Ca2IrRhZn4 (Amm2, orthorhombic) / DFT-HSE06 (remark: doubtful: the cell and its end members may not have kept one structure) / energy of mixing from CaRhZn2 and CaIrZn2 in the Cmcm structure: -1.361 meV/atom